First-principles data

Formula  Symmetry  System  Theory  Remark  Result
PbGeCSi  R3m  (11-20) surface, 7.7 Å film  DFT (PBEsol)  doubtful  N(E) within ~0.2 eV of EF 0.166 states/eV per atom
ferrous chloride (100) surface  P4₂/mnm  t_film = 11.9 Å  DFT (PBE)  not the ground state; doubtful  N(E) within ~0.2 eV of EF 0.853 states/eV per atom
NiFe  C2/m  (100) surface, 12.4 Å film  r2SCAN meta-GGA  -  N(E) within ~0.2 eV of EF 0.845 states/eV per atom; electron spin polarization in an energy window around EF -63.40 %; maximum atom-resolved spin moment 3.107 μ_B
CaNi2Si2  I4/mmm  (100) surface, 4.0 Å film  DFT-LDA  -  N(E) within ~0.2 eV of EF 0.765 states/eV per atom
HfPd2  -  (110) film, about 10 Å thick, with Au for the outermost Pd  DFT (PBEsol)  -  N(E) within ~0.2 eV of EF 0.478 states/eV per atom
PtAgCuZn  Pmm2  -  optB86b-vdW  -  N(E) within ~0.2 eV of EF 0.295 states/eV per atom; average electron speed at the Fermi level 8.621 10⁵ m/s
beta-Nb2N  P-31m  (10-10) surface, 4.6 Å film  DFT (PBEsol)  -  N(E) within ~0.2 eV of EF 0.705 states/eV per atom
Te  -  (001) film, about 10 Å thick, with Se for the outermost Te  DFT (PBE)  doubtful  N(E) within ~0.2 eV of EF 0.725 states/eV per atom
cubic platinum dibismuthide (001) surface  -  t_film = 10.1 Å  RPBE  -  N(E) within ~0.2 eV of EF 0.434 states/eV per atom
MoCo₂B₄  Immm  -  PW91  -  N(E) within ~0.2 eV of EF 0.276 states/eV per atom
Al2CS  R-3m  -  rev-vdW-DF2  doubtful  N(E) within ~0.2 eV of EF 0.037 states/eV per atom
Ru₃Al (010) surface  Immm  t_film = 4.3 Å  optB88-vdW  -  N(E) within ~0.2 eV of EF 1.095 states/eV per atom